Calculated properties

* 4H-silicon carbide, defect pair of an interstitial O atom and a Sc-on-Si substitution, 4H polytype, charge +1, spin 1, on the quasi-cubic site of Si, about C1 symmetry, nucleus: C with 3 Si at 1.85 to 1.88 Å and 1 Sc at 2.13 Å, 3.68 Å from the atom with the most spin: r2SCAN on HSE06 geometries (remark: the ground state is unsure; in a test radical the isotropic part was over 25% off the all-electron value) isotropic ¹³C hyperfine coupling a 35.6 MHz, axial ¹³C hyperfine coupling b (A∥ = a + 2b) 21.6 MHz